Computed values

According to r²SCAN-L, a neutral Ga-on-Al antisite defect in ordered Hf2Ga0.5Al0.5N (P-6m2, #187) (32-atom cell) has a DOS within ~0.4 eV of EF of 0.325 states/eV per atom. According to r²SCAN+SOC, the (100) surface of Pd4Au4Bi (I4/mmm) (8.7 Å film) has a surface formation energy of 1.30 J/m2. According to r2SCAN, CoNi2RuCu3 (Imm2, #44) has an E_f of 0.17 eV/atom. At the HSEsol level, C-site N in MgZr3C2 (P63/mmc, #194) (1 in 12) shows a DOS within ~0.4 eV of EF of 0.400 states/eV per atom. At the PBEsol level, Ti substituting for Zr in HfZrIr6 (P4/mmm) (1 in 4) shows a DOS within ~0.4 eV of EF of 0.728 states/eV per atom. At the MACE-MPA-0 (machine-learned potential) level, Sc5SiTe5 (C2/m) shows an E_f of -1.15 eV/atom. According to HSE06, the Zr2AgAl2 (100) surface (P4/mbm, #127) (16.6 Å film) (remark: doubtful: it includes the strain energy of another functional's geometry) has a surface formation energy of 1.92 J/m2. At the PBEsol+DMFT level, WTiO4 (I-4m2) shows a largest screened d-shell local moment in the paramagnetic phase of 0.042 μB and a highest instantaneous on-site magnetic moment of the d electrons of 1.240 μB. According to HSE06, the MnRhCoZn (110) surface (F-43m, #216) (4.1 Å film) has a DOS within ~0.2 eV of EF of 0.322 states/eV per atom, a spin polarization ratio near the Fermi energy of -25.47 % and a largest atomic spin magnetic moment of 4.263 μB. According to HISS, the BaMg2Ag2Ga2 (10-11) surface (R-3m, #166) (11.6 Å film) (remark: doubtful) has a DOS within ~0.2 eV of EF of 0.328 states/eV per atom. According to PBEsol, the Ca3Pd4Sn2 (010) surface (C2/m, #12) (9.0 Å film) (remark: doubtful) has a DOS within ~0.2 eV of EF of 0.620 states/eV per atom. At the HSE06 level, CsSrCl3 (P4/mbm) shows a bulk modulus B of 21 GPa.